At the r2SCAN level, La3Ir2Ge4 (lanthanum iridium germanide) in C2/m shows a ΔHf of -0.9 eV atom⁻¹.
According to r2SCAN, intermetallic Ba3Au5 in Cmcm has a ΔHf of -0.8 eV atom⁻¹.
At the r2SCAN level, intermetallic NbMo8 in I4/mmm (remark: metallic, and in good metals electrons carry most of the heat) shows a K/G of 2.16, a P-wave velocity VP of 6.49 km/s, a transverse speed of sound of 3.47 km/s, a mean acoustic wave velocity of 3.88 km/s, a θD of 459 K and an amorphous limit of the lattice thermal conductivity of 1.2 W/(m K).
At the r2SCAN+U level, manganese(II) sulfite in R-3 shows a per-atom electron population of the occupied Mn(3d) states of 5.2, a DOS-weighted average of E − E_VBM over occupied Mn 3d states of -2.46 eV, a per-atom electron population of the occupied S(3p) states of 2.1, a DOS-weighted average of E − E_VBM over occupied S 3p states of -5.76 eV, a per-atom electron population of the occupied O(2p) states of 5.0 and a DOS-weighted average of E − E_VBM over occupied O 2p states of -4.28 eV.
At the r2SCAN level, CaMg2Au4In in R-3m shows an avg. Bader vol. (Ca) of 13.2 Å3, an avg. Bader vol. (Mg) of 6.4 Å3, an avg. Bader vol. (Au) of 29.4 Å3 and an avg. Bader vol. (In) of 17.6 Å3.
At the r2SCAN+rVV10 level, PbIrBr6 (lead iridium bromide) in C2/m shows an unscreened free-electron (Drude) plasma energy of 1.40 eV, a smallest eigenvalue of the unscreened plasma frequency tensor of 0.59 eV, a lowest plasmon excitation energy of 0.91 eV, an extent of the optically clear region above the plasmon energy of 0.05 eV, a solar-weighted absorptance of an optically thick sample of 82 % and a daylight transmittance of a 10 nm film of 84 %.
According to r2SCAN+rVV10, AsP in R-3m has a per-atom electron population of the occupied As(4s) states of 1.8, an occupied As 4s band centre relative to EF of -11.47 eV, a per-atom electron population of the occupied As(4p) states of 3.2, an occupied As 4p band centre relative to EF of -4.61 eV, a per-atom electron population of the occupied P(3p) states of 3.3 and an occupied P 3p band centre relative to EF of -5.51 eV.
According to r2SCAN, MgNi2Cu in I4/mmm has a Mg-site Vzz of -0.34 ×10²¹ V/m², a (Vxx − Vyy)/Vzz at the Mg site of 0.00, a magnitude of e²qQ/h at the Mg site of 1.62 MHz, a highest Mg NQR frequency of 0.487 MHz, a Ni-site Vzz of 1.11 ×10²¹ V/m² and a (Vxx − Vyy)/Vzz at the Ni site of 0.00.
According to r2SCAN, intermetallic ZrV2Al4 in I4/mmm has a magnitude of e²qQ/h at the V site of 7.02 MHz, a highest V NQR frequency of 1.50 MHz, an Al-site Vzz of -2.02 ×10²¹ V/m², a (Vxx − Vyy)/Vzz at the Al site of 0.09, a magnitude of e²qQ/h at the Al site of 7.18 MHz and a highest Al NQR frequency of 2.15 MHz.
At the r2SCAN+rVV10 level, Nb6SI9 in P-1 shows an average Bader charge of Nb of 0.99 e, an average Bader charge of S of -1.38 e and an average Bader charge of I of -0.51 e.
At the r2SCAN level, Si19Te8 in R3c shows a per-atom electron population of the occupied Si(3p) states of 2.7, a per-atom electron population of the occupied Te(5s) states of 1.8, a DOS-weighted average of E − E_VBM over occupied Te 5s states of -10.76 eV, a per-atom electron population of the occupied Te(5p) states of 4.2 and a DOS-weighted average of E − E_VBM over occupied Te 5p states of -2.36 eV.
According to r2SCAN, Cs2TiF7 (cesium titanium fluoride) in C2/c has an n-type DOS effective mass of 7.5 m0, a Nc at 300 K of 5.2e+20 per cm³, a separation between the lowest conduction band and the next one of the same spin of 0.00 eV, an absolute energy difference between the majority- and minority-spin conduction band edges of 3.92 eV, an effective mass (holes) of 14 m0 and a hole density-of-states effective mass of 13 m0.